With HSE06 on r2SCAN+rVV10 geometries, we obtain for a free-standing (101) film of 2 cation layers cut from tetragonal (P42/nmc) HfO2 (indexed on a 3.6 × 3.6 × 5.2 Å cell, in-plane lattice relaxed, with areas as cut, bare) (remark: not checked against measurements; the film left that phase as it relaxed, and what it became depends on the search; the k-mesh can miss a band edge) an average ionization potential of the two surfaces of 8.55 eV, a depth of the conduction band minimum below the vacuum level, averaged over both faces of 2.18 eV and a computed band gap (counting any surface states) of 6.4 eV.
With HSE06 on r2SCAN+rVV10 geometries, we obtain for a freestanding Hf0.5Zr0.5O2 membrane with (-101) faces and 6 cation layers, derived from the monoclinic P21/c polymorph (Hf and Zr in alternate planes, bare) (remark: not checked against measurements; the k-mesh can miss a band edge) an average ionization potential of the two surfaces of 7.49 eV, a depth of the conduction band minimum below the vacuum level, averaged over both faces of 1.77 eV and a computed band gap (counting any surface states) of 5.7 eV.
With r2SCAN+rVV10, we obtain for a free-standing (110) slab of tetragonal (P42/nmc) ZrO2 with 6 cation layers (indexed on a 3.6 × 3.6 × 5.2 Å cell, with 4 H2O taken up on each face per 26 Å² cell) (remark: the same calculation in HSE06 missed its lab check; some molecules are loosely bound and turn easily; sensitive to the arrangement of H; the k-mesh can miss a band edge) an average bulk-referenced IP of the two surfaces of 6.71 eV.